First-principles data

Task: estimate the r²SCAN result for the (1 1 0) face of LaOH (space group F-43m) (11.9 Å thick layer).
Answer: ionization energy 4.54 eV

Q: What does HSE06 give for a (11-20) thin film of KScSe2 (≈14-Å-thick layer with the outermost K substituted by Ag, indices in the ordered crystal's lattice basis)?
A: The ionization energy is 5.89 eV.

Q: What does r²SCAN give for W4IrRh3Ni16 (space group P-43m)?
A: The density is 12.94 g/cm³, the mean distance to the nearest neighbour is 2.442 Å, the lattice constant a is 6.536 Å, the mean distance from Rh to its 16 nearest neighbours is 2.740 Å and the mean distance from Ir to its 16 nearest neighbours is 2.739 Å.

Q: What does vdW-DF2 give for the (0001) face of Ti4Ir2Co (space group R-3m) (13.8 Å thick layer)?
A: The density of states within about 0.2 eV of the Fermi level is 0.868 states/eV per atom, the spin polarisation near the Fermi level is 32.59 % and the largest spin moment on one atom is 0.796 μB.

Task: estimate the AM05 result for Ge3C5 (space group Cm) (remark: doubtful: it includes the strain energy of another functional's geometry).
Answer: formation energy 0.75 eV/atom

Q: What does PBEsol give for Hf2Ti2Ni4Si3Ge (space group Cm)?
A: The energy of mixing from HfTiNi2Si2 and HfTiNi2Ge2 in the R3m structure is 3.035 meV/atom.

Task: estimate the r²SCAN result for Se substituting for As in rock-salt InAs (space group Fm-3m) (1 in 16).
Answer: substitution energy -1.24 eV

Q: What does PBEsol give for PbCd2SeTe2 (space group Cm)?
A: The mean electron effective mass is 0.32 m_e.

Q: What does MACE-MPA-0 (machine-learned potential) give for TaNb2 (space group I4/mmm)?
A: The volume is 18.3 Å³/atom.

Task: estimate the LDA result for I substituting for Se (site 2 of 5) in Hf5S3Se5Te2 (space group P3m1) (1 in 15) (remark: doubtful: it includes the strain energy of another functional's geometry).
Answer: substitution energy 0.16 eV

Task: estimate the EAM (force field) result for TiCoAl4 (space group Amm2) (remark: without LO-TO splitting).
Answer: highest zone-center phonon frequency 309 cm-1

Q: What does HSE06 give for a 2D slab of Zr12S6Se17Cl?
A: The calculated gap between filled and empty levels is 0.000 eV.

Q: What does BLYP give for N substituting for O (next to 2 Ti) in Sr3NbTi2O9 (space group P-3m1) (1 in 27)?
A: The density of states within about 0.4 eV of the Fermi level is 0.170 states/eV per atom.

Q: What does rev-vdW-DF2 give for Bi(Pb) in PbO (space group I4/m) (1-in-12 replacement) (remark: doubtful: it includes the strain energy of another functional's geometry)?
A: The substitution energy is 0.74 eV.

Q: What does MACE-MPA-0 (machine-learned potential) give for neutral Ca(In) in Ca4Zn3In (space group I4/mmm) (32-atom cell, μ_i = μ_i(pure element))?
A: The formation energy is 1.57 eV.

Task: estimate the PBEsol result for the (11-20) face of AuAg (space group P-6m2) (5.7 Å thick layer).
Answer: density of states within about 0.2 eV of the Fermi level 0.359 states/eV per atom

Task: estimate the LDA result for neutral V(O) (site 3 of 6) in LiH3Se2O6 (space group Pc) (48-atom cell, μ_i = μ_i(pure element)) (remark: doubtful: it includes the strain energy of another functional's geometry).
Answer: formation energy 2.71 eV

Q: What does r²SCAN give for neutral V(Sn) (next to 2 Sn) in Sr3AuSn3 (space group P-1) (28 atoms per supercell)?
A: The density of states within about 0.4 eV of the Fermi level is 0.357 states/eV per atom.

Task: estimate the optB88-vdW result for a neutral Ga vacancy (site 1 of 3) in Sc2In3Ga3N8 (space group Cm) (32-atom cell) (remark: doubtful: the cell, or its vacuum, may be too small for this result).
Answer: net spin moment of the cell 1 μB and largest spin moment on one atom 0.398 μB

Task: estimate the r²SCAN+SOC result for MgPtAs (space group F-43m).
Answer: calculated band gap 0.00 eV

Task: estimate the HSE06 result for Ta substituting for Nb in Nb2VAu (space group P4/mmm) (6.25% Ta).
Answer: density of states within about 0.4 eV of the Fermi level 0.709 states/eV per atom

Task: estimate the r²SCAN result for the (0 0 1) face of CaRhBi (space group Pnma) (15.9 Å thick layer) (remark: doubtful: the cells may differ in a second way, such as a distortion that only some of them made, so their differences needn't come from the stated change).
Answer: mean distance to the nearest neighbour 2.803 Å, distance between the film's outermost nuclei 14.53 Å and shortest distance between two atoms 2.653 Å

Q: What does r²SCAN+SOC give for the (11-20) face of BaPtZn (space group P-6m2) (13.2 Å thick layer) (remark: doubtful)?
A: The density of states within about 0.2 eV of the Fermi level is 0.359 states/eV per atom.

Q: What does PBEsol give for InGa3Al4Sb8 (space group C2)?
A: The formation energy is -0.10 eV/atom.

Task: estimate the HSE06 result for a (001) thin film of RbNaCdO2 (≈7-Å-thick layer with the outermost Rb substituted by K, indices in the ordered crystal's lattice basis).
Answer: calculated band gap 2.65 eV

Q: What does PBEsol give for Nb4NiInC2 (space group P-6m2)?
A: The elastic constant C33 is 313.2 GPa, the elastic constant C44 is 64.28 GPa, the Poisson's ratio (Hill average) is 0.319, the longitudinal speed of sound in a polycrystal is 6.087 km/s, the transverse speed of sound in a polycrystal is 3.136 km/s and the elastic Debye temperature is 431.1 K.

Task: estimate the r²SCAN result for the (11-20) face of Ru5RhPt2 (space group P3m1) (6.8 Å thick layer).
Answer: density of states within about 0.2 eV of the Fermi level 1.290 states/eV per atom

Q: What does PBEsol give for Hf2Zr2S5O (space group Cm)?
A: The volume is 18.0 Å³/atom.

Task: estimate the PET-MAD-S 1.6+D3(BJ) (machine-learned potential) result for neutral Li(i) in GaAlTeSe (space group P3m1) (48-atom cell, μ_i = μ_i(pure element)).
Answer: formation energy -0.71 eV

Q: What does r²SCAN give for S(Te) in BeTe (space group P42/mnm) (1-in-16 replacement)?
A: The calculated widest gap near the Fermi level is 2.268 eV and the calculated gap between filled and empty levels is 2.268 eV.
As measured, undoped BeTe (zinc blende, F-43m) has a band gap of 2.8 eV (300 K, indirect, optical reflection).

Q: What does SOGGA give for Li substituting for Ge in β-Ge3N4 (space group P63/m) (1 in 18) (remark: doubtful: it includes the strain energy of another functional's geometry)?
A: The substitution energy is 5.09 eV.

Task: estimate the PBEsol result for Ti5NbRu6 (space group Immm).
Answer: formation energy -0.67 eV/atom